Computed values

At the r2SCAN+rVV10 level, Si2Cl6 on the wurtzite ZnO (10-10) surface, bare (coverage 0.75 per nm², intact) (remark: at best metastable, as a reacted form is lower in r2SCAN+rVV10) shows a shortest bond from adsorbate Cl to surface Zn of 2.31 Å, a shortest bond from adsorbate Si to surface O of 1.67 Å, a largest change in Si-Cl bond length on adsorption of 0.338 Å and a largest change in Si-Si bond length on adsorption of 0.082 Å.